Computed values

Ti4SnSb2 (space group #122) by DFT (r2SCAN) → magnitude of m_s(Ti) with SOC 0.47 μ_B
Sr2MgSn6 (space group #164) by DFT (r2SCAN) → plasma frequency 4.91 eV, √⟨v_F²⟩ 7.99 ×10⁵ m/s, product of electrical resistivity ρ and carrier mean free path λ 17.5 ×10⁻¹⁶ Ω m², ω_p,min 3.29 eV, plasma frequency along the direction where it is highest 5.54 eV, electrical resistivity times electron mean free path (ρ·λ) for transport along the best axis 14.0 ×10⁻¹⁶ Ω m²
Ca2CrTaO6 (space group #11) by r2SCAN+U shifted to the HSE06 gap → n(0) 2.09, high-frequency dielectric constant 4.35, index of refraction n for 589 nm light 2.14, birefringence in the long-wavelength limit 0.038, birefringence at 589 nm 0.042, Abbe value 29
Sr4Sn2Bi5 (space group #10) by r2SCAN+rVV10 → imaginary part of the interband dielectric function at 0.5 eV 54, imaginary part of the interband dielectric function at 0.75 eV 35, imaginary part of the interband dielectric function at 1 eV 26, imaginary part of the interband dielectric function at 1.25 eV 24, imaginary part of the interband dielectric function at 1.5 eV 19, imaginary part of the interband dielectric function at 2 eV 12